First-principles data

CoFe6 (space group R-3m), (10-14) facet; DFT (r2SCAN); surface energy per unit area 2.72 J m⁻²
Sr5Bi2Se2S6 (space group P-3m1); r²SCAN+rVV10; net magnetization 0.00 μB per atom
Ba3Bi2O8 (space group R-3m); hybrid DFT (HSE06); calculated energy band gap 2.94 eV
Mg4Bi2O9 (space group P-3c1); G0W0 from r²SCAN, before the exciton; calculated G0W0 band gap without excitonic effects 3.58 eV
RhSrSb (space group P21/c); r²SCAN+rVV10; E_form -0.86 eV per atom
Cr4FeMgO8 (space group F-43m); r²SCAN+U; average volume per atom 10.5 Å3/atom
CdAuAgLa2 (space group Cmmm), (120) facet; DFT (r2SCAN); surface energy per unit area 0.86 J m⁻²
chalcopyrite silver indium diselenide; r²SCAN+rVV10; modulus of rigidity 12 GPa; Young's modulus of elasticity 34 GPa
AlSe2H (space group Pm); DFT (r2SCAN); E_form -0.63 eV per atom
BeIr2Ho2 (space group C2/c); hybrid DFT (HSE06) (remark: 4f levels left out); calculated energy band gap 0.00 eV
perovskite VDyO3; PBEsol+DMFT at 600 K (remark: 4f levels left out); magnetic-ion character at the poorer band edge in DMFT, set to 0 if gapless or if a wide band determines the gap 85 %
NiZr5Sb3 (space group P63/mcm); PBEsol+DMFT at 600 K with a fixed double counting, paramagnetic; band gap of the paramagnetic state from DMFT 0.0 eV; DFT+DMFT mass enhancement factor 1.04; γ per formula unit (DMFT) 18.2 mJ/(mol K²); DMFT instantaneous local magnetic moment 1.063 μB; local magnetic moment at long times in dynamical mean-field theory 0.07 μB